{"compound": "clean Mo(110) surface", "system": "surface Mo atom (bonded to 10 Mo, and to O of the adsorbate; 0.1 Å above the adsorbate-free surface's top heavy atom; one of 3 alike) beside intact adsorbed Si(OEt)4, adsorbate coverage of 0.89 per nm²", "method": "PBEsol ΔSCF on r²SCAN+rVV10 geometries", "remark": "its lab check passed, but had no case like this; partly dissociated, with a bond stretched by over 18%", "Mo 3d5/2 BE (vs. EF, one-point calibration to experiment) [eV]": 227.85, "binding energy offset of the molybdenum 3d5/2 photoemission peak from the substrate's own peak [eV]": -0.05}